First-principles data

[DFT-HSE06] CaBi2HfO6 (space group R3): volume = 15 Å³/atom
[rVV10] Nb5Ru (space group P4/mmm), -0.8% uniaxial strain along [100]: volume = 18 Å³/atom
[DFT-PBEsol] Cd5HgSe3Te3 (space group P3m1): volume = 31 Å³/atom
[HSEsol+SOC] PbMg4Te2Se3 (space group Cm): volume = 30 Å³/atom
[SevenNet-0 (machine-learned potential)] Cu3AuSn4Sb4 (space group P-43m): volume = 24 Å³/atom
[MACE-MPA-0+D3(BJ) (machine-learned potential)] ordered KTa0.5Nb0.5O3 (space group Cm): volume = 13 Å³/atom
[r2SCAN+D3(BJ)] ordered In0.5Ga0.25Al0.25Sb0.75P0.25 (space group Cm): volume = 29 Å³/atom
[PET-MAD-S 1.6 (machine-learned potential)] IrCu2 (space group P-3m1): volume = 13 Å³/atom